DFT results

Crystal, Space group, System, Functional, Remark, Result
USbAsO6, Cm, "two-dimensional crystal, 1L", HSE06+D3(BJ), -, theoretical band gap 3.76 eV
CuCNS, P63mc, "Re substituting for Cu, 1 in 8", MS-B86bl, doubtful: it includes the strain energy of another functional's geometry, substitution energy 4.58 eV
BaPdTe, I41md, -, DFT-r2SCAN, -, mean electron effective mass 0.15 electron masses
half-Heusler TiPtGe, F-43m, -, MS0, -, theoretical widest gap near the Fermi level 1.227 eV; theoretical gap between filled and empty levels 1.227 eV
ordered Mg0.75Zn0.25O, Imm2, "(100) surface plane, film thickness 8.7 Å", DFT-HSE06, -, electron affinity 2.18 eV
Cd2ZnSeTe2, Cmc21, -, DFT-r2SCAN, -, formation energy -0.63 eV per atom
CZGeS, C2, -, DFT-r2SCAN, -, hole mass (harmonic mean over directions) 0.438 m_e
CaMgAgInSe4, I-4, -, N12, -, hole mass (harmonic mean over directions) 0.660 m_e; shear modulus (Hill average) 10.52 GPa; Young's modulus (Hill average) 29.16 GPa; highest zone-centre vibration of the computed cell 266.1 cm⁻¹; energy of mixing from Mg2AgInSe4 and Ca2AgInSe4 in the I-42m structure -1.567 meV/atom; Poisson's ratio (Hill average) 0.386
RhPt2ZnO6, Cmmm, "Se_O (4-fold site), sublattice concentration 1/18", DFT-HSE06, -, density of states within about 0.4 eV of the Fermi level 0.009 states/eV per atom; net spin moment of the cell 1 μB; largest spin moment on one atom 0.698 μB
ordered In0.8Al0.2P0.8Sb0.2, I-4m2, "(100) surface plane, film thickness 6.3 Å", DFT-PBEsol, doubtful, work function 4.72 eV
YCuPb, -, "(10-10) surface slab, thickness t ≈ 8 Å", DFT-HSE06, -, theoretical band gap 0.00 eV
Ca5In, P4/mmm, "Mg substituting for In, 1 in 4", HISS, -, density of states within about 0.4 eV of the Fermi level 0.703 states/eV per atom
orthorhombic-II hafnium(IV) oxide, -, "W_Hf, sublattice concentration 1/8", r2SCAN+rVV10, -, substitution energy 6.69 eV
Zr6GeBi2, P-62m, -, DFT-PBEsol, -, formation energy -0.57 eV per atom
Pt8Ag, I4/mmm, -, HLE17, -, density of states within about 0.2 eV of the Fermi level 1.284 states/eV per atom
Ba2CaTeO6, Fm-3m, "(110) surface, 5.9 Å film", HISS+SOC, -, theoretical band gap 4.21 eV
Mg3S2Se, Immm, "As_S, sublattice concentration 1/18", DFT-HSE06, "doubtful: the run may have ended in a false, metastable or unconverged electronic or spin state", theoretical widest gap near the Fermi level 1.793 eV; theoretical gap between filled and empty levels 0.000 eV
SrGa2Si2, P-3m1, "(11-20) surface plane, film thickness 4.2 Å", DFT-PBEsol, -, surface energy 0.77 J/m²
HfAu2In, Fm-3m, "Cd_In, sublattice concentration 1/8", DFT-HSE06, -, density of states within about 0.4 eV of the Fermi level 0.225 states/eV per atom
Mg3Nb6O11, P-3m1, -, HSEsol, -, theoretical widest gap near the Fermi level 1.174 eV; theoretical gap between filled and empty levels 1.174 eV
SbTaO4, Pnna, "Sn_Ta, sublattice concentration 1/8", DFT-r2SCAN, -, lattice constant a 5.565 Å; lattice constant b 11.88 Å; lattice constant c 4.957 Å; mean distance from the doped site to its 6 nearest neighbours 2.057 Å; change in volume per atom -0.161 %
Ti4TaRu3Cu2, R3m, "(11-20) surface plane, film thickness 8.7 Å", DFT-HSE06, -, work function 4.40 eV
SrCuCrAs2, I-4m2, "(100) surface plane, film thickness 6.0 Å", MACE-MPA-0 (machine-learned potential), -, surface energy 0.89 J/m²
Ge5Si, P21, -, PET-OMAD-S (machine-learned potential), -, shear modulus (Hill average) 35.71 GPa; Young's modulus (Hill average) 88.88 GPa; Poisson's ratio (Hill average) 0.244; Vickers hardness (empirical estimate) 5.393 GPa; longitudinal speed of sound in a polycrystal 4.382 km/s; transverse speed of sound in a polycrystal 2.549 km/s